Anh-B (Mg14Si5O24), +2% (001) biaxial strain, out-of-plane dimension fixed; DFT (PBEsol) (remark: without LO-TO splitting); highest phonon wavenumber at q = 0 (without LO–TO splitting) 982 1/cm
Pb3Sb2O8 in No. 12; HSEsol; theoretical minimum direct band gap 3.259 eV
AuS2Cl in No. 20, constrained to the AuS2Br lattice; rev-vdW-DF2; GH 5.81 GPa; E_Hill 14.92 GPa; νH 0.284
orthorhombic IrSi; hybrid DFT (HSE06); D(E) averaged from about 0.2 eV below to about 0.2 eV above EF 0.256 states/eV per atom